First-principles data

r2SCAN+rVV10 gives IrInH6 (iridium indium hydride) in C2 (remark: elastically unstable) an elastic constant C44 of -0.7 GPa, an elastic constant C55 of 8.1 GPa, an elastic constant C66 of 31.5 GPa, an elastic constant C15 of 0.7 GPa, an elastic constant C25 of 0.4 GPa and an elastic constant C35 of 0.8 GPa.